Computed values

With RPBE//rev-vdW-DF2, we obtain for RuH2(PF3)4 adsorbed on Ru(0001) precovered with 10.1 H per nm² (1.59 nm² cell) (remark: the same calculation in rev-vdW-DF2 missed its lab check on clean surfaces; an adsorbed state may be short-lived; it may split as it lands; the search may have missed a lower arrangement of the layer) an adsorbate binding energy (negative = attractive) of 0.32 eV.
Calculations on the band of the symmetric C-H stretch of CH3 bonded to C (one mode per cell) at the reacting site after the step O-H* + AlEt3 → O-AlEt2* + C2H6 on hydroxylated monoclinic HfO2(-111), with 2.3 terminal OH and 2.3 bridging OH per nm² (1.3 nm² cell) with rev-vdW-DF2 (remark: the product may have lower forms) yield a bond length averaged over the stretching bonds of 1.106 Å.
Calculations on Be substituting for Ga (BeGa) in luzonite Ga₀.₇₅Al₀.₂₅As (chemically ordered alloy) with r²SCAN with HSE06 band edges + a hydrogenic model with r²SCAN's band mass (remark: this method missed its lab check) yield a (0/-) thermodynamic transition level above the valence band edge of 0.04 eV and a (0/-) thermodynamic transition level below the conduction band edge of 1.63 eV.
With transition-state theory on r²SCAN+rVV10 with PBEsol's prefactor, we obtain for a single Au adatom at a square-microfacet (A-type) step on the Hf(0001) surface (remark: this method missed its lab check on barriers; the slab's magnetism may be an artefact) a hopping rate per path for step descent at 25 °C of 3900 s⁻¹, a hopping rate per path for step descent at 100 °C of 210000 s⁻¹, a hopping rate per path for step descent at 250 °C of 1.9e+07 s⁻¹ and a hopping rate per path for step descent at 400 °C of 2.4e+08 s⁻¹.